Task: estimate the r2SCAN meta-GGA result for Cu4 K2 Se9 Y4(201̄) (space group C2/m, No. 12) (terminated by K over a half layer of Se, Se, Cu and YCu, from the bulk band edges).
Answer: electron affinity χ 2.2 eV

Task: estimate the HSE06 hybrid DFT result for the (102̄) facet of baylissite (K₂Mg(CO₃)₂·4H₂O) (terminated by H over K, from the bulk band edges).
Answer: electron affinity χ -0.6 eV

Q: What does r2SCAN meta-GGA give for the (001) surface of Pb2As3O6Br (space group P21/m) (ending in Br over As, from the bulk band edges)?
A: The electron affinity χ is 2.7 eV.

Q: What does HSE06 hybrid DFT give for B4 O7 Sr1(110) (space group Pmn2₁, No. 31) (terminated by SrO over O, from the bulk band edges)?
A: The electron affinity χ is -1.8 eV.

Q: What does r2SCAN+U give for Ba8 O22 V7(001) (space group C2/m, No. 12) (terminated by Ba over O, from the bulk band edges) (remark: The ionisation energy lies outside the usual range, so it may be wrong)?
A: The electron affinity χ is 1.1 eV.

Task: estimate the HSE06 hybrid DFT result for cubic perovskite SrSiO₃(211) (terminated by a half layer of O over SrSiO, from the bulk band edges).
Answer: electron affinity χ 2.4 eV

Q: What does r2SCAN meta-GGA give for Ba1 P10(011) (space group Cmc2₁, No. 36) (terminated by 2 P over P, from the bulk band edges)?
A: The electron affinity χ is 4.4 eV.

Task: estimate the r2SCAN meta-GGA result for the (001) surface of MgZrNi2Bi2 (space group I-42d) (ending in 2 Ni over MgZrBi2, from the bulk band edges).
Answer: electron affinity χ 3.4 eV

Q: What does HSE06 hybrid DFT give for Ca1 O2(001) (space group I4/mmm, No. 139) (terminated by O over Ca, from the bulk band edges)?
A: The electron affinity χ is 1.5 eV.

Q: What does HSE06 hybrid DFT give for H3 K1 Li2 O3(101̄) (space group P2₁/m, No. 11) (terminated by H over KH, from the bulk band edges)?
A: The electron affinity χ is -1.2 eV.

Q: What does r2SCAN+rVV10 give for S3 Sb2(201̄) (space group C2/m, No. 12) (terminated by SbS over SbS and S, from the bulk band edges)?
A: The electron affinity χ is 3.7 eV.

Q: What does r2SCAN meta-GGA give for Mg6 S1 Se5(131) (space group C2/m, No. 12) (terminated by Mg6 S1 Se5 over Mg6 S1 Se5, from the bulk band edges)?
A: The electron affinity χ is 2.7 eV.

Q: What does r2SCAN+rVV10 give for the (001) surface of CaN2F2 (space group C2/m) (ending in F over Ca, from the bulk band edges)?
A: The electron affinity χ is 2.6 eV.

Q: What does r2SCAN meta-GGA give for Al1 F5 K2(101) (space group P4/mmm, No. 123) (terminated by KF over 2 F, from the bulk band edges)?
A: The electron affinity χ is -0.3 eV.

Task: estimate the HSE06 hybrid DFT result for the (111) surface of Cu2ZnO4 (space group Fd-3m) (ending in Cu over Zn, from the bulk band edges).
Answer: electron affinity χ 2.7 eV

Q: What does HSE06 hybrid DFT give for Al2 In1 P3(101) (space group Cc, No. 9) (terminated by P over InAl₂P, from the bulk band edges)?
A: The electron affinity χ is 3.7 eV.

Task: estimate the r2SCAN meta-GGA result for C6 Co1 K2 N6 Na1(001) (space group P2₁/c, No. 14) (terminated by N over K and C, from the bulk band edges).
Answer: electron affinity χ 2.2 eV

Task: estimate the HSE06 hybrid DFT result for the (11-1) surface of Rb2C6O4Br2·2H2O (space group P21/c) (ending in Br (out of BrH) over half a plane of Rb2O2, H (out of BrH) and OH, from the bulk band edges).
Answer: electron affinity χ 3.1 eV

Task: estimate the r2SCAN meta-GGA result for Fe2 O8 Sr3(110) (space group C2/m, No. 12) (terminated by a half layer of Sr over Sr and O, from the bulk band edges).
Answer: electron affinity χ 3.1 eV

Task: estimate the r2SCAN meta-GGA result for the (111) surface of ZrRhBi (space group F-43m) (ending in Bi over Rh, from the bulk band edges).
Answer: electron affinity χ 3.5 eV

Q: What does r2SCAN meta-GGA give for the (10-1) surface of α-LaS2 (space group P21/c) (ending in La over S, from the bulk band edges)?
A: The electron affinity χ is 3.7 eV.

Q: What does r2SCAN meta-GGA give for the (21-34) surface of In6TeO12 (space group R-3) (ending in O over In6TeO10, from the bulk band edges)?
A: The electron affinity χ is 5.0 eV.

Q: What does HSE06 hybrid DFT give for the (1110) surface of Zn4BeS5 (space group I-4m2) (ending in Zn4BeS5 over Zn4BeS5, from the bulk band edges)?
A: The electron affinity χ is 3.0 eV.

Task: estimate the HSE06 hybrid DFT result for Hf1 Ru2 Si1(111) (space group Fm3̄m, No. 225) (terminated by a half layer of Ru over Si, from the bulk band edges).
Answer: electron affinity χ 3.6 eV

Q: What does r2SCAN+rVV10 give for the (001) surface of MgHg2CdSe4 (space group I-42m) (ending in half a plane of Hg over 2 Se, from the bulk band edges)?
A: The electron affinity χ is 5.1 eV.

Q: What does r2SCAN meta-GGA give for Ge1 O16 Si7(011̄1) (space group P3₁21, No. 152) (terminated by 3 O over O, from the bulk band edges)?
A: The electron affinity χ is 2.3 eV.

Q: What does r2SCAN meta-GGA give for bronze-phase TiO₂(001) (terminated by O over O and Ti₂O, from the bulk band edges)?
A: The electron affinity χ is 4.3 eV.
Experimentally, TiO2 (rutile, P42/mnm) has an electron affinity of 3.9 eV (approximate).

Task: estimate the HSE06 hybrid DFT result for monoclinic LaTaO₄(100) (terminated by O over LaO, from the bulk band edges).
Answer: electron affinity χ 1.9 eV

Task: estimate the r2SCAN meta-GGA result for Cu1 La1 O2(101̄0) (space group P6₃/mmc, No. 194) (terminated by CuO₂ over 2 La, from the bulk band edges).
Answer: electron affinity χ 2.1 eV

Q: What does r2SCAN meta-GGA give for the (001) surface of AgV3O8 (space group P21/m) (ending in O over V, from the bulk band edges)?
A: The electron affinity χ is 6.8 eV.

Task: estimate the HSE06 hybrid DFT result for B-type Dy₂O₃(100) (terminated by O over Dy, from the bulk band edges) (remark: 4f levels left out).
Answer: electron affinity χ 0.7 eV

Q: What does HSE06 hybrid DFT give for anti-ReO3 Cu₃N(210) (terminated by Cu₂N over Cu, from the bulk band edges)?
A: The electron affinity χ is 4.2 eV.